Calculations on O6PbSrTi2 (P4mm, tetragonal) (P = 7.5 GPa) with PBE yield a relative volume variation of -7.379 %.

With PBEsol, we obtain for BiMgReSb (I4/mmm, tetragonal) (P = 1 GPa) a relative volume variation of -1.349 %.

With PBEsol, we obtain for O3PbZr2 (P-6m2, hexagonal) (P = 3 GPa) a relative volume variation of -3.378 %.

Calculations on alpha-quartz silica (P = 16 GPa) with PBEsol yield a relative volume variation of -22.61 %.

Calculations on SnReSe4 (P3m1) (at 1 GPa) with rev-vdW-DF2 yield a relative volume variation of -2.684 %.

With r2SCAN, we obtain for C4Nb3Ti3 (P-3m1, trigonal) (P = 5 GPa) a relative volume variation of -2.560 %.

With PBE, we obtain for YTaO4 (yttrium tantalate) (P-4m2, tetragonal) (P = 6 GPa) a relative volume variation of -3.323 %.

With rev-vdW-DF2, we obtain for h-boron nitride (P = 0.5 GPa) a relative volume variation of -1.376 %.

Calculations on Br2CdO2Zr (P4mm, tetragonal) (P = 4 GPa) with PBE+D3(BJ) yield a relative volume variation of -8.527 %.

With PBEsol, we obtain for CoRuSi4 (R-3m, rhombohedral) (P = 1.5 GPa) a relative volume variation of -0.781 %.

With PBE, we obtain for WMoCo3Ru3 (P-6m2) (at 5 GPa) a relative volume variation of -1.677 %.

With PBE+D3(BJ), we obtain for AlB5N5P (P3m1, trigonal) (P = 6 GPa) a relative volume variation of -14.17 %.

With LDA, we obtain for AsISn2 (R-3m, rhombohedral) (P = 3 GPa) a relative volume variation of -5.518 %.

With PBEsol, we obtain for Al3Ga4InSb8 (R3m, rhombohedral) (P = 2 GPa) a relative volume variation of -3.539 %.

Calculations on GaLa2O6Sc (P4/mmm, tetragonal) (P = 20 GPa) with LDA yield a relative volume variation of -8.114 %.

Calculations on PbBi5 (P-62m) (at 3 GPa) with PBEsol yield a relative volume variation of -4.542 %.

With rVV10, we obtain for C2GePb2 (R3m, rhombohedral) (P = 1.5 GPa) a relative volume variation of -2.937 %.

With rev-vdW-DF2, we obtain for B5GaN3P3 (P-6m2, hexagonal) (P = 2 GPa) a relative volume variation of -5.783 %.

Calculations on MgSn3O4 (P4mm) (at 8 GPa) with PBE+D3(BJ) yield a relative volume variation of -15.47 %.

With PBEsol, we obtain for Mo4Si10V (I4/mmm, tetragonal) (P = 2.5 GPa) a relative volume variation of -1.148 %.

With PBEsol, we obtain for O6SnSrTi2 (P4/mmm, tetragonal) (P = 4 GPa) a relative volume variation of -1.998 %.

Calculations on Co3GeIrSi3 (R3, rhombohedral) (P = 7.5 GPa) with PBEsol yield a relative volume variation of -2.917 %.

Calculations on TaVS5 (I4mm) (at 1 GPa) with PBEsol yield a relative volume variation of -1.790 %.

With PBEsol, we obtain for KAlMo2O8 (potassium aluminum molybdate) (P-3m1, trigonal) (P = 1.5 GPa) a relative volume variation of -4.021 %.